diamond cubic Si, substitutional Co, charge 0, spin 1/2, about C3v symmetry, nucleus: Si with 1 Co at 2.33 Å and 3 Si at 2.34 to 2.38 Å, 2.33 Å from the atom with the most spin, mean of 3 alike by PBEsol on HSE06 geometries (remark: not fully relaxed; another electronic state than HSE06's; may be spin-contaminated; the isotropic part lacks core polarization) → isotropic hyperfine constant a(²⁹Si) 8.24 MHz, axial spin-dipolar term b of the ²⁹Si A-tensor (A∥ = a$_{iso}$ + 2b) -1.03 MHz
3C-SiC, carbon divacancy, 3C polytype, charge +1, spin 1/2, about Cs symmetry, nucleus: Si with 3 C at 1.87 to 1.91 Å and 1 Si at 2.63 Å, with the most spin, mean of 2 alike by DD-PBE0 on HSE06 geometries (remark: the isotropic part lacks core polarization) → isotropic hyperfine constant a(²⁹Si) -210 MHz, axial spin-dipolar term b of the ²⁹Si A-tensor (A∥ = a$_{iso}$ + 2b) -28.8 MHz